Calculated properties

formula, symmetry, theory, formation energy per atom [eV atom⁻¹]
Ba4Pt2In3, C2/m, DFT-r2SCAN, -0.65